Simulation summary

With r²SCAN+rVV10, we obtain for Ti4AlGe7 [I-4m2] an incompressibility of 123 GPa. Calculations on Sc2WC2 [C2/c] with r2SCAN yield an incompressibility of 158 GPa. With PBEsol, we obtain for Sc2BiSe [R-3m] an incompressibility of 76 GPa. Calculations on Pd6Ag5Sb [Pmmm] with r2SCAN yield an incompressibility of 138 GPa. With r2SCAN, we obtain for CsCl-type YAl an incompressibility of 66 GPa. Calculations on LuScO2 [R-3m] with r2SCAN yield an incompressibility of 131 GPa. Calculations on RhPd7 [Fm-3m] with r2SCAN yield an incompressibility of 186 GPa. Calculations on CuMnCl3 [R-3] with r²SCAN+U+rVV10 yield an incompressibility of 31 GPa. Calculations on Nd4GeSe3 [I4/mmm] with r²SCAN+rVV10 yield an incompressibility of 77 GPa. Calculations on K8Pb3CdCl16 [C2/m] with r²SCAN+rVV10 yield an incompressibility of 22 GPa. With r²SCAN+D4, we obtain for YAlC [Cmcm] an incompressibility of 109 GPa. With r2SCAN, we obtain for ThNiBN [P4/nmm] an incompressibility of 203 GPa. Calculations on CaLaCoNbO6 [Pc] with r²SCAN+U yield an incompressibility of 158 GPa. With r2SCAN, we obtain for CaFeP [P4/nmm] an incompressibility of 74 GPa. Calculations on CdBeS2 [I-42d] with r2SCAN yield an incompressibility of 77 GPa. With r²SCAN+rVV10, we obtain for Zn2InGaO5 [P6_3/mmc] an incompressibility of 177 GPa.